Formula & Space group & System & Theory & Result \\
\hline
MgZn$_6$O$_7$ & Imm2, #44 & neutral V$_{\mathrm{O}}$ center (site 1 of 4), cell size N$_{atoms}$ = 28 & DFT-HSE06 & theoretical widest gap near the Fermi level 1.969 eV; theoretical gap between filled and empty levels 1.969 eV \\
TaSn2PtSe8 & Pm & sheet, 2 layers & HSE06+D3(BJ) & density of states within about 0.2 eV of the Fermi level 0.174 states/eV per atom \\
BaRh2Zn2 & I4/mmm & (100) surface, 11.2 Å film & PET-OMat-S (machine-learned potential) & surface energy 0.93 J/m² \\
ScNi$_2$P$_2$ & P-3m1, #164 & Ta$_{\mathrm{Sc}}$ center, substitution level 1/6 & DFT-r2SCAN & density of states within about 0.4 eV of the Fermi level 0.669 states/eV per atom \\